- Sn3GeO8 [Pmmm], N substituting for O (site 4 of 4), 1 in 16: r²SCAN net spin magnetisation per cell 1 μB
- ilmenite-type zinc metasilicate, Rh_Si, substituted fraction x = 1/8: PBEsol net spin magnetisation per cell 1 μB, maximum atom-resolved spin moment 0.478 μB
- LiCo2O4 [Fd-3m], neutral Li-on-Co antisite, 28-atom cell: HSE06 net spin magnetisation per cell 6 μB, maximum atom-resolved spin moment 1.052 μB
- MgNbOsGa [F4̄3m], Nb_Mg⁰, 32-atom supercell: HSE06 (remark: doubtful) net spin magnetisation per cell 0.500 μB, maximum atom-resolved spin moment 0.231 μB
- stannite Cu2CdSnSe4 [I-42m], V substituting for Cu, 1 in 8: GAM (remark: doubtful: the moment doesn't fit the electron count, so bands are partly filled on this k-mesh) net spin magnetisation per cell 3.484 μB, maximum atom-resolved spin moment 2.675 μB
- ordered Ge₀.₅Si₀.₅O₂ [Cmmm], As_O (next to 2 Ge and 1 Si), substituted fraction x = 1/32: AM05 net spin magnetisation per cell 0.999 μB, maximum atom-resolved spin moment 0.385 μB
- wurtzite-stannite Ag₂HgSnSe₄, Te_Ag, substituted fraction x = 1/8: PBEsol (remark: doubtful: the moment doesn't fit the electron count, so bands are partly filled on this k-mesh) net spin magnetisation per cell 0.750 μB, maximum atom-resolved spin moment 0.219 μB
- Rb₄Zn₂PbSn [Amm2], Pb_Zn⁰, 32-atom supercell: PBEsol (remark: doubtful: the moment doesn't fit the electron count, so bands are partly filled on this k-mesh) net spin magnetisation per cell 0.750 μB, maximum atom-resolved spin moment 0.100 μB
- Ga₄BP₅ [R3m], V_B⁰, 40-atom supercell: HSE06 (remark: doubtful) net spin magnetisation per cell 1 μB
- In₄GaAl₂As₇ [P1], Al_As⁰ (site 7 of 7), 28-atom supercell: vdW-DF-C09 (remark: doubtful) net spin magnetisation per cell 0.230 μB, maximum atom-resolved spin moment 0.050 μB
- ScCr2AlS6 [R3], neutral Al-on-Cr antisite (site 2 of 2), 30-atom cell: r²SCAN net spin magnetisation per cell 15 μB, maximum atom-resolved spin moment 2.905 μB
- MgZn₂Se₂Te [Imm2], Ag_Mg, substituted fraction x = 1/5: r2SCAN+rVV10 net spin magnetisation per cell 0.997 μB, maximum atom-resolved spin moment 0.200 μB
- BaMnWO₆ [P312], Baᵢ⁰, 27-atom supercell: r2SCAN+rVV10 net spin magnetisation per cell 11 μB, maximum atom-resolved spin moment 4.230 μB
- BaHfP2O8 [C2/m], Ge substituting for P, 1 in 6: r²SCAN net spin magnetisation per cell 1 μB, maximum atom-resolved spin moment 0.755 μB
- Bi2Ge3O9 [P63/m], Mn substituting for Bi, 1 in 4: WC net spin magnetisation per cell 4 μB, maximum atom-resolved spin moment 3.475 μB
- monoclinic trisodium hexafluoroferrate, V_Fe⁰, 40-atom supercell: vdW-DF2 net spin magnetisation per cell 6 μB, maximum atom-resolved spin moment 1.670 μB